LDA on r2SCAN+rVV10 geometries predicts that a (100)-oriented freestanding β-Ga$_{2}$O$_{3}$ (C2/m) film 6 cation layers thick (2×1 slab with H$_{2}$O adsorbed on both sides, 4 per 35 Å² on each, indexed to a 12.2 × 3.0 × 5.8 Å cell) (remark: not checked against measurements) has an energy relative to the bulk β (C2/m) phase and free H2O at 0 K of -211.9 meV per cation.